Calculated properties

Ba2ZrTiO6 (space group P4/mmm) by GGA-PBEsol → E_f -3.29 eV/atom
Mn₂FePd₃ (space group Pmmm) by GGA-PBEsol (remark: not the ground state; doubtful) → E_f -0.04 eV/atom
YAgSTe (space group Pmm2) by WC → E_f -1.07 eV/atom
FeNiB (space group Amm2) by GGA-PBE → E_f -0.25 eV/atom
Y6Cr2PtAu9 (space group R-3) by GGA-PBE → E_f -0.69 eV/atom
Cd₂Zn₃S₄Se (space group R3m) by GGA-PBEsol → E_f -0.70 eV/atom
LiAgGa2 (space group Fm-3m) by r²SCAN → E_f -0.13 eV/atom
ScAl₃O₆ (space group Cm) by GGA-PBE (remark: doubtful: it includes the strain energy of another functional's geometry) → E_f -3.05 eV/atom